Al2Si2Sr (P-3m1, #164) (crystal structure from r2SCAN) was studied in HSE06 hybrid DFT (remark: its Fermi surface is small, so slight doping could change this greatly), where its average Fermi velocity equals 3.30 ×10⁵ m/s.

Within r2SCAN meta-GGA, SrNi5P3 (Cmcm) (r2SCAN structure, axes a < c < b) is found to have an average Fermi velocity of 3.03 ×10⁵ m/s.

Within HSE06 hybrid DFT, D024 TiPt3 (P63/mmc) (r2SCAN structure) is found to have an average Fermi velocity of 4.89 ×10⁵ m/s.

In4Rh2Zr5 (Pbam, #55) (r²SCAN geometry, c < a < b setting) was studied in HSE06 hybrid DFT, where its average Fermi velocity equals 5.77 ×10⁵ m/s.

AgSb3Zr5 (P6_3/mcm, #193) (crystal structure from r2SCAN) was studied in HSE06 hybrid DFT, where its average Fermi velocity equals 4.54 ×10⁵ m/s.

Within DFT (PBEsol), Rh2Si2Y (I4/mmm, #139) (crystal structure from r2SCAN) is found to have an average Fermi velocity of 5.55 ×10⁵ m/s.

Within r2SCAN meta-GGA, FeB-type YNi (Pnma) (r2SCAN structure, axes b < c < a) is found to have an average Fermi velocity of 3.95 ×10⁵ m/s.

Within HSE06 hybrid DFT, C15b Cu5Zr (crystal structure from r2SCAN) is found to have an average Fermi velocity of 4.93 ×10⁵ m/s.

AgLi2Sn (Fm-3m, #225) (crystal structure from r2SCAN) was studied in HSE06 hybrid DFT (remark: the lattice has imaginary phonons at 295 K in one or more functionals), where its average Fermi velocity equals 11.9 ×10⁵ m/s.

IrSn4 (I4_1/acd, #142) (crystal structure from r2SCAN) was studied in LAK, where its average Fermi velocity equals 7.55 ×10⁵ m/s.

Within r2SCAN meta-GGA, Ge3Ti5 (P6_3/mcm, #193) (crystal structure from r2SCAN) is found to have an average Fermi velocity of 2.73 ×10⁵ m/s.

Ru5Si3 (Pbam, #55) (r²SCAN geometry, c < a < b setting) was studied in DFT (PBEsol), where its average Fermi velocity equals 2.65 ×10⁵ m/s.

Al2LaZn2 (I4/mmm, #139) (crystal structure from r2SCAN) was studied in LAK, where its average Fermi velocity equals 8.37 ×10⁵ m/s.

Within r2SCAN with spin–orbit coupling, CaPb (P4/mmm, #123) (crystal structure from r2SCAN) (remark: the lattice has imaginary phonons at 295 K in one or more functionals) is found to have an average Fermi velocity of 11.0 ×10⁵ m/s.

ReSiTa (Ima2, #46) (r²SCAN geometry, c < a < b setting) was studied in r2SCAN meta-GGA, where its average Fermi velocity equals 3.12 ×10⁵ m/s.

Within r2SCAN with spin–orbit coupling, CaCdPb (P-62m, #189) (crystal structure from r2SCAN) is found to have an average Fermi velocity of 5.55 ×10⁵ m/s.

Co3Ga16Y4 (P4/mmm, #123) (crystal structure from r2SCAN) was studied in r2SCAN with spin–orbit coupling, where its average Fermi velocity equals 5.95 ×10⁵ m/s.

KHg2-type Al2Sr (r2SCAN-optimized geometry with lattice parameters a < c < b) was studied in r2SCAN meta-GGA, where its average Fermi velocity equals 6.43 ×10⁵ m/s.

Within DFT (PBEsol), B2NiTa (Pnma, #62) (after r2SCAN structural relaxation, unit cell with b < a < c) is found to have an average Fermi velocity of 4.19 ×10⁵ m/s.

Within LAK, β-NbPt3 (r2SCAN-optimized geometry with lattice parameters a < b < c) is found to have an average Fermi velocity of 3.93 ×10⁵ m/s.

ScGe (Cmcm) (r2SCAN structure, axes c < a < b) was studied in DFT (PBEsol), where its average Fermi velocity equals 4.74 ×10⁵ m/s.

Mg3Pt (P6_3/mmc, #194) (crystal structure from r2SCAN) was studied in HSE06 hybrid DFT, where its average Fermi velocity equals 9.13 ×10⁵ m/s.

Within r2SCAN meta-GGA, SiTa2V3 (P6_3/mmc, #194) (crystal structure from r2SCAN) is found to have an average Fermi velocity of 2.96 ×10⁵ m/s.

Cu4InSc (F-43m, #216) (crystal structure from r2SCAN) was studied in r2SCAN meta-GGA, where its average Fermi velocity equals 4.49 ×10⁵ m/s.

Within DFT (PBEsol), CaCd2 (Imma) (r2SCAN structure, axes a < b < c) is found to have an average Fermi velocity of 6.52 ×10⁵ m/s.

Lu5Pt3 (P6_3/mcm, #193) (crystal structure from r2SCAN) was studied in r2SCAN meta-GGA, where its average Fermi velocity equals 3.10 ×10⁵ m/s.

Within LAK, B5Cu3Pt9 (P-62m, #189) (crystal structure from r2SCAN) is found to have an average Fermi velocity of 5.04 ×10⁵ m/s.

B2 RhY (crystal structure from r2SCAN) was studied in HSE06 hybrid DFT, where its average Fermi velocity equals 8.21 ×10⁵ m/s.

ReAl12 (Im-3) (r2SCAN structure) was studied in HSE06 hybrid DFT, where its average Fermi velocity equals 8.65 ×10⁵ m/s.

RhSn2 (I4/mcm, #140) (crystal structure from r2SCAN) was studied in HSE06 hybrid DFT, where its average Fermi velocity equals 9.04 ×10⁵ m/s.

Hf2Ni2Sn (P4/mbm, #127) (crystal structure from r2SCAN) was studied in DFT (PBEsol), where its average Fermi velocity equals 4.87 ×10⁵ m/s.

Within LAK, Td-IrNbTe4 (Pmn2_1, #31) (r2SCAN-optimized geometry with lattice parameters a < b < c) (remark: without dispersion, so weakly bound layers or chains may lie too far apart; its Fermi surface is small, so slight doping could change this greatly) is found to have an average Fermi velocity of 2.26 ×10⁵ m/s.